Computed values

| Compound | Method | VBM of CuAlS₂ relative to CaCO₃ [eV] | CBM of CuAlS₂ relative to CaCO₃ [eV] |
|---|---|---|---|
| I-42d CuAlS2(110) on R-3c CaCO3(21-34) | r2SCAN+rVV10 with HSE06 band edges | 3.09 | -0.90 |